HISS gives an In dangling bond (backed by two P and one O) near the interface of HfO2 on In-terminated InP(001) (0.9 Å into the InP from interface 2, the lower cation-terminated (001) face of InP against HfO2, total charge +1, reaction: In-H → bare In + H in a nearby bond) (remark: one path at one site in one model; an end point may not be fully relaxed; the path dips below its start; not checked against measurements) an energy of the initial state relative to the neutral passivated site alone and a hole at the valence edge of InP of -0.07 eV.